According to transition-state theory on r2SCAN+rVV10 (no better than guessing on published processes), the initial uptake of bis(tert-butylimido)bis(dimethylamido)molybdenum with no inhibitor on clean Cu(111) surface versus an a-SiO$_{2}$ surface with 4.1 OH groups per nm² (10 Pa precursor partial pressure) (remark: this method missed its lab check on sticking probabilities; first steps on ideal surfaces, not a film's selectivity; one patch of a glass that a learned potential made; the slab has a lower form; this approach missed its lab check on selectivity; uptake on SiO2 may be too high) has a log10 of the Cu(111)/SiO$_{2}$ uptake rate ratio at 150 °C of 0.0 and a log10 of the Cu(111)/SiO$_{2}$ uptake rate ratio at 250 °C of 0.0.